crystal & space group & theory & lowest optical phonon at the zone centre (negative if imaginary) [cm⁻¹] \\
\hline
intermetallic IrNiCuAl & F$\bar{4}$3m, no. 216 & GGA-PBEsol & 169.7 \\
intermetallic ScHfCu & I4mm, no. 107 & PET-MAD-S 1.6 (machine-learned potential) & 130.0 \\
ZnSnSbBi & R3m, no. 160 & GGA-PBEsol & 27.19 \\
intermetallic Au$_8$InSn$_2$ & C2/m, no. 12 & GGA-PBEsol & 31.19 \\
intermetallic Nb$_8$Ir & Fmmm, no. 69 & GGA-PBEsol & 116.1 \\
rubidium palladium oxide Rb$_2$PdO$_2$ & Immm, no. 71 & SevenNet-0 (machine-learned potential) & 58.36 \\
CrMoCN & P$\bar{3}$m1, no. 164 & PET-OMat-S (machine-learned potential) & 129.2 \\
BaHfAu2Ga2 & P-6m2 & GGA-PBEsol & 57.82 \\
intermetallic Pt$_2$Pd$_2$Sn & C2/m, no. 12 & PET-OMat-S (machine-learned potential) & 87.12 \\
Sr4Mg5La & P4/mmm & GGA-PBEsol & 42.05 \\
Na$_2$HOBr & P2$_1$/m, no. 11 & GGA-PBEsol & 56.37 \\
HfS6SnTi & R3 & r2SCAN+D3(BJ) & 39.97 \\